DFT results

We ran PBEsol+DMFT on ordered Zr0.5Ti0.5Si (Pmn21) and found that its maximum dynamically screened moment of a d shell in the paramagnetic state is 0.055 μ_B, its instantaneous d-shell moment (maximum over sites) is 1.631 μ_B and its m*/m_band is 1.079.
We ran r2SCAN on TiZrCrMo3 intermetallic (R3m) and found that its volume per atom is 16.7 Å³ per atom.
When CdIrZn2 intermetallic (I-4m2) is calculated with r2SCAN-L, the volume per atom is 15.5 Å³ per atom.
We ran PBEsol on AgNiZn2 intermetallic (P4/mmm) (keeping the RhNiZn2 lattice) and found that its ρ × λ (directional average) is 7.468 10⁻¹⁶ Ω m², its product of resistivity and electron mean free path in the ab plane is 7.285 10⁻¹⁶ Ω m² and its ρλ along the c-axis is 7.863 10⁻¹⁶ Ω m².
When LiY2AuO2Te2 (P-4m2) (+2.4% uniaxial strain along [100], other dimensions held) is calculated with GW (G0W0@HSE06), the calculated minimum direct band gap is 2.206 eV.
When TiSHI (R3m) is calculated with PBEsol+DMFT, the calculated energy band gap is 0.81 eV.
When ordered PbSe0.5Te0.5 (R-3m) is calculated with r2SCAN, the volume per atom is 32.1 Å³ per atom.
When Ge5Si (P3m1) (-0.8% uniaxial strain parallel to [0001]) is calculated with PET-OMat-S (machine-learned potential), the volume per atom is 23.1 Å³ per atom.
We ran WC on Ti2WIn intermetallic (P4/mmm) and found that its electronic DOS in a window of about ±0.2 eV centered on the Fermi energy is 0.662 states/eV per atom and its Fermi velocity averaged over the Fermi surface is 3.375 10⁵ m/s.
We ran MACE-MPA-0 (machine-learned potential) on Sc2AsS (R-3m) (remark: without LO-TO splitting) and found that its ω_max(Γ) is 255 cm^-1.
When rubidium carbodiimide (Rb2CN2) (C2/m) is calculated with PBEsol, the Hill shear modulus is 10.44 GPa, the Young's modulus (Voigt–Reuss–Hill average) is 27.99 GPa, the νH is 0.341, the longitudinal acoustic velocity (polycrystalline average) is 3.523 km/s and the shear sound speed (polycrystalline) is 1.732 km/s.
When In3Al3P5Sb (P3m1) is calculated with HSE06, the calculated minimum direct band gap is 0.293 eV.
When magnesium cadmium oxide (Mg2CdO3) (P-3m1) is calculated with r2SCAN, the cell length a is 3.078 Å, the unit cell dimension c is 7.711 Å, the density is 5.486 g/cm3, the average nearest-neighbour interatomic distance is 2.156 Å, the shortest Mg nearest-neighbour distance is 2.114 Å and the maximum first-shell bond length around magnesium is 2.143 Å.
When Ta3In intermetallic (P63/mmc) is calculated with HSE06, the ΔHf is 0.12 eV per atom.
When TaNb2Au6Ga3 intermetallic (Cmmm) is calculated with vdW-DF-C09 (remark: doubtful: it includes the strain energy of another functional's geometry), the mixing enthalpy with respect to P4/mmm NbAu2Ga and P4/mmm TaAu2Ga is -1.050 meV/atom.
When CdLaYAl intermetallic (F-43m) is calculated with r2SCAN, the ΔHf is -0.40 eV per atom.
We ran r2SCAN on TaNbW8Mo2 intermetallic (Cm) and found that its average distance from Nb to its 8 nearest neighbors is 2.771 Å and its average distance from Ta to its 8 nearest neighbors is 2.772 Å.
We ran PBEsol on ordered In0.2Al0.8P (I-4) (remark: without LO-TO splitting) and found that its ω_max(Γ) is 436 cm^-1.
When beryllium silver tin selenide (BeAg2SnSe4) (I-42m) is calculated with PBEsol, the bulk modulus B0 is 59 GPa.
When magnesium cadmium zinc telluride (Mg2CdZnTe4) (P3m1) is calculated with r2SCAN, the volume per atom is 32.9 Å³ per atom.
We ran N12 on BeZnSi2As4 (I-4) and found that its Debye temperature (elastic) is 424.8 K.
When PdAgCu (P3m1) is calculated with r2SCAN, the cell length a is 2.778 Å, the unit cell dimension c is 6.560 Å, the density is 10.52 g/cm3 and the average nearest-neighbour interatomic distance is 2.630 Å.
We ran WC on HgCd3S2Te2 (P3m1) and found that its volume per atom is 29.0 Å³ per atom.
When cadmium cyanamide (CdCN2) (R-3m) ([0001]–[11-20] shear strain: +1.5%) is calculated with r2SCAN, the strain-induced change in total energy is 0.144 meV/atom and the shear stress is 0.154 GPa.